RbAgGaF6 (100) [C2], film 11.5 angstroms in thickness | SevenNet-0 (machine-learned potential) (remark: doubtful) | surface energy 0.24 J m⁻²
Sr3Cu2O5 (010) [Immm], film 5.9 angstroms in thickness | vdW-DF-cx (remark: doubtful: it includes the strain energy of another functional's geometry) | surface energy 1.30 J m⁻²
CrIr (100) [Cmmm], film 11.4 angstroms in thickness | PBEsol | surface energy 3.29 J m⁻²
BaRu2Ge2 (010) [Fddd], film 13.1 angstroms in thickness | PBEsol | surface energy 1.63 J m⁻²
MgSc3Pd2 (110) [P4/mmm], film 11.9 angstroms in thickness | PBEsol | surface energy 1.26 J m⁻²
HfSnGe2O8 (100) [Cmmm], film 9.7 angstroms in thickness | HSE06 | surface energy 1.20 J m⁻²
Mg5YAg6 (001) [P2/m], film 21.3 angstroms in thickness | HSE06 (remark: doubtful: it includes the strain energy of another functional's geometry) | surface energy 0.86 J m⁻²
PtNi2Si3 (11-20) [R3m], film 3.7 angstroms in thickness | SevenNet-l3i5 (machine-learned potential) (remark: doubtful: the cells may differ in a second way, such as a distortion that only some of them made, so their differences needn't come from the stated change) | surface energy 1.20 J m⁻²
ScCuIn (10-10) [P-62m], film 6.3 angstroms in thickness | vdW-DF2 (remark: doubtful: it includes the strain energy of another functional's geometry) | surface energy 1.03 J m⁻²
Pt4Ni [I4/m], (110) surface, 8.6 Å film | PET-OMat-S (machine-learned potential) | surface energy 2.31 J m⁻²
YScInN3 (100) [P4/nmm], film 9.9 angstroms in thickness | PET-MAD-S 1.6 (machine-learned potential) | surface energy 2.14 J m⁻²
Hf2Te [C2/m], (100) surface, 7.5 Å film | HSE06 (remark: doubtful: it includes the strain energy of another functional's geometry) | surface energy 0.90 J m⁻²
Ni3In4 (110) [C2/m], film 11.6 angstroms in thickness | MACE-MPA-0 (machine-learned potential) | surface energy 0.96 J m⁻²
CdTiTeO6 [P312], (11-20) surface, 10.3 Å film | PBEsol | surface energy 1.12 J m⁻²
SrCuBi (11-20) [P6_3/mmc], film 6.9 angstroms in thickness | r²SCAN | surface energy 0.78 J m⁻²
Rb2MgCl2Br2 [I4/mmm], (001) surface, 8.4 Å film | r²SCAN | surface energy 0.09 J m⁻²